Crystal; Space group; Case; Functional; Remark; Result
RuNi2Cu2; R-3m; -; LDA; -; N(E) within ~0.2 eV of E_F 0.881 states/eV per atom
FeGdC2; Amm2; -; HSE06; -; theoretical E_gap 0.00 eV
Heusler AlCu2Ti; -; -; MS-B86bl; -; "reflectance R at λ = 589 nm 42.04 %; optical constant n at 589 nm 2.617; extinction coefficient κ (λ = 589 nm) 2.231; optical constant n at 193 nm 1.168; extinction coefficient κ (λ = 193 nm) 2.568"
CoIr2 (100) surface; C2/m; 14.0-Å-thick slab; r²SCAN; -; magnetization M 0.94 μB per atom
In8PCAs6; Amm2; pair in the middle configuration; r2SCAN+D3(BJ)-ATM+SOC; doubtful: it includes the strain energy of another functional's geometry; pair binding energy (negative = bound) -0.050 eV
CsAuZnTe2; C2/m; -; r²SCAN; -; "a 6.705 angstrom; lattice parameter b 14.57 angstrom; cell length c 7.192 angstrom"
Ti4PdS8; I-4m2; neutral S vacancy (3-fold site), 26-atom cell; r²SCAN; -; theoretical energy of the lowest unoccupied state relative to the highest occupied state 0.000 eV
alpha-MoB2; P6/mmm; point defect Lu_Mo, 25% Lu doping; MS0; -; N(E) within ~0.4 eV of E_F 0.371 states/eV per atom
BaPtZn; P-6m2; (11-20) surface, 4.4 Å film; HSE06; -; theoretical E_gap 0.00 eV
AuFe8; C2/m; -; r²SCAN; -; magnetization M 2.41 μB per atom
Zn6Cu4PdNi; I4/mmm; -; MS-PBEl; doubtful: it includes the strain energy of another functional's geometry; heat of formation -0.18 eV per atom
K3F2Br; Immm; -; r2SCAN+SOC; -; CBM effective mass 0.48 m_e
Pd2NiSi4; C2/m; -; revTPSS; doubtful: it includes the strain energy of another functional's geometry; ΔH_mix relative to Pd3Si4 (C2/m) and Ni3Si4 (C2/m) 2.785 meV/atom
Al6Ge5; R-3c; point defect Co_Al, 1 out of 24; r²SCAN; -; substitutional energy 1.62 eV
Zn3Ba4Ge; Pmm2; point defect Al_Ge, 1 out of 4; r²SCAN; -; substitutional energy 0.76 eV
ScPS4; P-1; freestanding sheet, number of layers: 2; rVV10; -; hole effective mass (harmonic mean over directions) 1.811 m_e